First-principles data

Compound & Space group & Method & Result \\
\hline
RbBaP & No. 62 & hybrid DFT (HSE06) & volume 37.1 A^3/atom \\
BaGa$_2$GeSe$_6$ & No. 1 & the study of doping limits (r²SCAN, against HSE06's band edges) & n-type pinning energy below the CBM 1.13 eV; VBM-referenced Fermi energy at the hole-doping limit 0.88 eV; larger of the n-type and p-type doping limits 1.13 eV \\